First-principles data

1. Ir3Cu (P4/mmm), Rh substituting for Ir (next to 12 Ir), 4.17% Rh: SOGGA electronic density of states near the Fermi level (within about 0.4 eV) 0.806 states/eV per atom
2. (11-20)-oriented Pd2Cu7 surface (P-31m, no. 162), 9.0 Å film: hybrid DFT (HSE06) work function φ 4.52 eV
3. BaSbO3 (C2/m): DFT (r2SCAN) enthalpy of formation -2.27 eV per atom
4. (100)-oriented Ti2PtNi2 surface (P4/mbm, no. 127), 6.7 Å film: HISS calculated band-gap energy 0.00 eV
5. rubidium silver bismuth chloride (Rb2AgBiCl6) (I4/m, no. 87), (100) surface plane, 14.6 Å film: DFT (r2SCAN) ionization potential 6.06 eV
6. Ga5P3Se3 (Pm, no. 6), I substituting for Se (ISe) (3-fold site), 1 in 9: hybrid DFT (HSE06) (remark: doubtful: it includes the strain energy of another functional's geometry) substitution energy E_sub 2.21 eV
7. Ca5Bi3O (Fmmm, no. 69), As substituting for Bi (AsBi) (9-fold site), 1 in 12: DFT-PBEsol a-axis length 11.73 Å, cell parameter along the b axis 11.63 Å, c-axis length 14.39 Å, ⟨d⟩ from the doped site to its 9 NNs 3.188 Å, change in average atomic volume -1.555 %
8. (10-10)-oriented La3Bi2Se surface (P-3m1, no. 164), 7.8 Å film: HSE03 electronic density of states near the Fermi level (within about 0.2 eV) 0.608 states/eV per atom
9. ordered AgTa0.25Nb0.75O3 (Im-3m, no. 229): DFT (r2SCAN) me* 0.43 mₑ
10. ScMnGe (Pnma, no. 62): DFT-PBEsol (remark: not the ground state) electronic density of states near the Fermi level (within about 0.4 eV) 0.899 states/eV per atom, spin polarisation in the vicinity of the Fermi level -21.59 %, largest local spin magnetic moment μ_spin 2.249 Bohr magnetons
11. Al6As5Sb (C222, no. 21), neutral As-site vacancy (VAs) (site 2 of 3), 24-atom cell: r²SCAN+D4 (remark: doubtful: the moment doesn't fit the electron count, so bands are partly filled on this k-mesh) net spin magnetization integrated over the cell 0.778 Bohr magnetons, largest local spin magnetic moment μ_spin 0.086 Bohr magnetons
12. RuRh3Co2 (P3m1, no. 156): DFT-PBEsol bulk modulus B 276 GPa
13. Ag4Al3 (Immm, no. 71), neutral interstitial N (N_i), 35-atom cell: DFT (r2SCAN) electronic density of states near the Fermi level (within about 0.4 eV) 0.259 states/eV per atom
14. ordered CdHgSi0.5Ge0.5Se4 (C2, no. 5): DFT-PBEsol me* 0.10 mₑ
15. (10-10)-oriented Y3Ag2Al surface (P-3m1, no. 164), 13.1 Å film: r²SCAN+SOC surface energy σ 1.18 J/m2
16. AlB2-type scandium diboride (P6/mmm, no. 191), Pb substituting for Sc (PbSc), 6.25% Pb: DFT-PBEsol electronic density of states near the Fermi level (within about 0.4 eV) 0.284 states/eV per atom
17. silver nitrate (AgNO3) (P21212, no. 18): DFT (r2SCAN) calculated band-gap energy 2.39 eV
18. calcium tetraboride (CaB4) (Pnma, no. 62): DFT-PBEsol enthalpy of formation -0.35 eV per atom
19. Sc2Zn3Si (Fmmm): hybrid DFT (HSE06) enthalpy of formation -0.48 eV per atom
20. (110)-oriented MgSc3Pd2 surface (P4/mmm, no. 123), 9.5 Å film: DFT-PBEsol electronic density of states near the Fermi level (within about 0.2 eV) 0.968 states/eV per atom
21. NbMnFeAl (F-43m, no. 216): DFT-PBEsol (remark: without LO-TO splitting) highest optical phonon frequency at Γ 348 cm^-1
22. (110)-oriented RuFeIrSi surface (F-43m, no. 216), 4.2 Å film: DFT-PBEsol net magnetic moment μ 0.96 μB per atom
23. W2SeTe3 (Pm): r²SCAN+D3(BJ) electronic density of states near the Fermi level (within about 0.2 eV) 0.172 states/eV per atom
24. fergusonite yttrium niobate, Lu substituting for Y (LuY), 1 in 4: hybrid DFT (HSE06) calculated widest band gap in the vicinity of the Fermi level 5.229 eV, calculated electronic gap between occupied and empty levels 5.229 eV [measured: undoped YNbO4 (C2/c): optical gap = 4.3 eV (luminescence excitation spectrum)]